Computed values

Within r²SCAN, Au2Pd (11-20) [R-3m] (7.1 Å thick film) is found to have a work function φ of 5.08 eV. Within r²SCAN, Al2ZnBa2 (010) [Immm] (6.8 Å thick film) is found to have a work function φ of 2.64 eV. Within HSE, the (10-10) surface of Nb2RuAl3 [P63/mmc] (4.5 Å film) (remark: doubtful) is found to have a work function φ of 3.78 eV. Within rMS-RPBEl, the (100) surface of BaMg2AuSi [I4mm] (6.8 Å film) is found to have a work function φ of 3.31 eV. Hf2ScN3 (10-10) [P-3m1] (8.2 Å thick film) was studied in GGA-PBEsol, where its work function φ equals 4.20 eV. Within r²SCAN, AgPt8 (100) [I4/mmm] (10.1 Å thick film) is found to have a work function φ of 5.57 eV. Within TM, AgAuSc (110) [I4mm] (9.9 Å thick film) is found to have a work function φ of 4.17 eV. Within GGA-PBEsol, Zn2Au2LaMg (11-20) [P-3m1] (4.5 Å thick film) is found to have a work function φ of 4.04 eV. Within GGA-PBEsol, the (001) surface of PtNi2 [I41/amd] (11.0 Å film) is found to have a work function φ of 5.40 eV. Au2YbSi2 (100) [I4/mmm] (4.3 Å thick film) was studied in GGA-PBEsol, where its work function φ equals 4.34 eV. Within r²SCAN, Au4SrBa (11-20) [P6/mmm] (4.8 Å thick film) (remark: doubtful) is found to have a work function φ of 4.19 eV. Within r2SCAN+SOC, the neutral point defect Re_Zr in a sheet of ReZrS4 (cell size N_atoms = 36) is found to have a work function φ of 5.72 eV. The (11-20) surface of Co5Cu [P-6m2] (4.9 Å film) was studied in GGA-PBEsol, where its work function φ equals 4.56 eV. Within DFT-LDA, MoV (311) [Fd-3m] (11.0 Å thick film) is found to have a work function φ of 4.02 eV. The (110) surface of Ag3Cu7 [P4/mmm] (4.0 Å film) was studied in HSE, where its work function φ equals 4.41 eV. Within HSEsol+SOC, RhLa2Se (11-20) [R-3m] (6.2 Å thick film) is found to have a work function φ of 3.04 eV. A (10-11)-oriented slab of Mo3Ti4 (around 11 Å thick, {433} surface in the parent cubic setting) was studied in BEEF-vdW, where its work function φ equals 3.41 eV. AuMg2Sr (110) [Cmcm] (12.3 Å thick film) was studied in GGA-PBEsol, where its work function φ equals 3.46 eV. Al2GaAuLa (100) [Imm2] (8.6 Å thick film) was studied in HSE, where its work function φ equals 4.07 eV. Within WC, Cu2Sr3Ge3 (001) [Cmcm] (7.9 Å thick film) is found to have a work function φ of 3.61 eV. The (101) surface of YRh2Zn2 [P4/mbm] (11.2 Å film) was studied in GGA-PBEsol, where its work function φ equals 3.49 eV. Rh2TaMg (110) [P4/mmm] (4.3 Å thick film) was studied in PBEsol+SOC, where its work function φ equals 4.31 eV. Within HSE, Pt2TiMgSr (100) [I-4m2] (8.5 Å thick film) is found to have a work function φ of 3.27 eV. Within GGA-PBEsol, PdLa2Ca (110) [Pnma] (9.0 Å thick film) is found to have a work function φ of 2.78 eV.